La4PdAg3(110) [#123], 13.2 Å thick | PET-OMat-S (machine-learned potential) | surface energy σ 0.60 J/m2
ZrCu4Al8 [C2/m], Cd substituting for Al (12-fold site), 1 in 16 | r²SCAN+D3(BJ) | mean density of states in a window of roughly ±0.4 eV centred on E_F 0.296 states/eV per atom
MnWO4 [#63], Mn_i^{0} defect, 36-atom host supercell, chemical potentials taken from the elemental phases | r²SCAN+rVV10 (remark: not the ground state; doubtful: it includes the strain energy of another functional's geometry) | defect formation energy 1.82 eV
V3W [#225], H_i^{0} defect, W-rich limit, 32-atom supercell | hybrid DFT (HSE06) (remark: doubtful: it includes the strain energy of another functional's geometry) | defect formation energy -0.51 eV
MgTiIrRh [#216], Ir_Mg^{0} defect, 32-atom host supercell, chemical potentials taken from the elemental phases | DFT (PBEsol) | defect formation energy 2.21 eV
Mg3Nb2O8 [C2/m], S substituting for O (next to 1 Nb), 1 in 16 | hybrid DFT (HSE06) (remark: doubtful: it includes the strain energy of another functional's geometry) | ΔE_sub 3.66 eV
ScNiSn [F-43m], (110) surface, 6.5 Å film | DFT (PBEsol) | surface energy σ 1.49 J/m2
Sc2AgSi2 [#127], Sc_Ag^{0} defect, 30-atom host supercell, chemical potentials taken from the elemental phases | r²SCAN+SOC (remark: doubtful: it includes the strain energy of another functional's geometry) | defect formation energy -0.37 eV
ordered Al3Te3.5Se0.5 [#6] | rev-vdW-DF2 | ρ 5.074 g cm⁻³ | mean nearest-neighbor separation 2.699 Å | lattice parameter a 7.010 Å | cell length b 3.995 Å | unit cell dimension c 13.46 Å | cell angle beta (conventional cell) 100.0 deg
HfSn3S2Se6 [#10], Te_S defect, sublattice concentration 1/4 | MACE-MPA-0+D3(BJ) (machine-learned potential) | ΔE_sub 0.69 eV
ordered Sr0.5Ca0.5Ag3 [#25] | DFT (r2SCAN) | theoretical VBM–CBM gap 0.00 eV
YB6 [#221], C_B defect, sublattice concentration 1/24 | HISS | mean density of states in a window of roughly ±0.4 eV centred on E_F 0.105 states/eV per atom
Mo2TaNbAs6 [#8] | MACE-MPA-0 (machine-learned potential) | bulk modulus 124 GPa
B2 RuAl, Bi_Ru defect, sublattice concentration 1/16 | r²SCAN+rVV10 | ΔE_sub 2.57 eV
RuRhPt2Al4(110) [#99], 6.5 Å thick | r²SCAN+SOC | mean density of states in a window of roughly ±0.2 eV centred on E_F 0.344 states/eV per atom
Ni3Sb [Pm-3n] | DFT (PBEsol) (remark: doubtful: the average over energy may be far from the value at the Fermi level itself, and can even change the other way) | mean density of states in a window of roughly ±0.4 eV centred on E_F 1.157 states/eV per atom